Computed values

According to harmonic transition-state theory on r²SCAN+rVV10//rev-vdW-DF2, the reaction Ru(cymene)(chd)* → Ru(chd)* + cymene* on Ru(10-15) precovered with 5.9 NH per nm² (1.69 nm² cell, chd: 1,3-cyclohexadiene, cymene: p-cymene) (remark: the same calculation in rev-vdW-DF2 missed its lab check on clean surfaces' barriers; the layer rearranges into a higher form than its reference, and a lower one may exist; an adsorbate's ring lies on the surface, and has nearly left its metal; an adsorbed state may be short-lived; the barrier may be far too high, as the path may not begin at the reactant's lowest pose; the search may have missed a lower arrangement of the layer; may be too fast, as any rise to the separated fragments isn't counted) has a log₁₀ of the forward rate constant kf (s⁻¹) at 200 °C of -0.2, a log₁₀ of the forward rate constant kf (s⁻¹) at 300 °C of 2.1 and a log₁₀ of the forward rate constant kf (s⁻¹) at 400 °C of 3.8.
At the harmonic transition-state theory on RPBE//rev-vdW-DF2 level, the reaction (CH3)2NNH2* → CH3N(CH2)NH2* + H* on Rh(111) precovered with 7.9 NH per nm² (1.01 nm² cell) (remark: the barrier may be too high, as the path starts above the reactants' lowest state; may be too fast, as any rise to the separated fragments isn't counted) shows a log₁₀ of the forward rate constant kf (s⁻¹) at 200 °C of -7.4, a log₁₀ of the forward rate constant kf (s⁻¹) at 300 °C of -3.9, a log₁₀ of the forward rate constant kf (s⁻¹) at 400 °C of -1.5 and a log10(sr) at 300 °C, with sr the reactive sticking coefficient without blocking by the layer of -21.2.
According to harmonic transition-state theory on rev-vdW-DF2, the loss of one H atom from adsorbed N₂H₄ to the Mo(321) surface, leaving NH₂NH* and H*, at a CO precoverage of 9.0 per nm² (1.11 nm² cell) (remark: this method missed its lab check on clean surfaces' barriers; the layer rearranges into a lower form than its reference; the layer has a lower arrangement that the search missed; counts from the reactant's rearranged layer; the search may have missed a lower arrangement of the layer) has a log₁₀ of the forward rate constant kf (s⁻¹) at 200 °C of 2.1, a log₁₀ of the forward rate constant kf (s⁻¹) at 300 °C of 4.1 and a log₁₀ of the forward rate constant kf (s⁻¹) at 400 °C of 5.4.
According to harmonic transition-state theory on RPBE//rev-vdW-DF2, the fragmentation of surface-bound Ir(cyclo[C(CH₂)CHCHCHCH])(cod) into Ir(cod) and cyclo[C(CH₂)CHCHCHCH] adsorbates on iridium (211) (cod: 1,5-cyclooctadiene) (remark: an adsorbate's ring lies on the surface, and has nearly left its metal) has a log₁₀ of the forward rate constant kf (s⁻¹) at 200 °C of 10.9, a log₁₀ of the forward rate constant kf (s⁻¹) at 300 °C of 11.3 and a log₁₀ of the forward rate constant kf (s⁻¹) at 400 °C of 11.6.